[RPBE] C diffusion along the coincidence interface of Ir(111) with TiN(001), 16:11 heterointerface supercell, azimuthal angle 4.3°, misfit strain of 3.6% and 0.3% accommodated in TiN (remark: the same calculation in r2SCAN missed its lab check; an idealized interface): diffusion activation energy along [-101], including any defect formation = 2.07 eV, diffusion activation energy along [1-21], including any defect formation = 2.07 eV, activation energy difference relative to bulk diffusion, along the easiest direction = 0.58 eV, lowest grain-boundary diffusion activation energy relative to bulk, including the segregation energy = -1.62 eV